* monoclinic hafnium oxide, niobium–nitrogen complex (Nb_Hf–Nᵢ), charge -1, spin 1/2, about C1 symmetry, nucleus: Hf with 7 O at 2.03 to 2.27 Å, 3.95 Å from the atom with the most spin: DD-PBE0 on HSE06 geometries (remark: this charge is never the stable one) net spin within the atom's Voronoi cell 0.004 electrons
* 4H-SiC [P63mc], Pd on Si's site, 4H polytype, charge +1, spin 1/2, on the hexagonal site of Si, about C3v symmetry, nucleus: C with 3 Si at 1.86 Å and 1 Pd at 2.09 Å, with the most spin: r²SCAN on HSE06 geometries net spin within the atom's Voronoi cell 0.337 electrons